Calculated properties

1. BiNaSSe (space group #160): DFT-r2SCAN (remark: without LO-TO splitting) top zone-centre optical mode 226 cm⁻¹